Simulation summary

With PBEsol on HSE06 geometries, we obtain for Zn on Si's site next to interstitial Cu in diamond cubic Si (space group Fd-3m) (charge +1, spin 1, about C3v symmetry, nucleus: Si with 4 Si at 2.36 to 2.37 Å, 3.79 Å from the atom with the most spin, mean of 6 alike) (remark: the ground state is unsure; probably depends on the cell's size; the isotropic part lacks core polarization) a Si-29 contact hyperfine constant of -3.78 MHz and a ²⁹Si anisotropic hyperfine parameter b (with A∥ = a + 2b) of -1.73 MHz.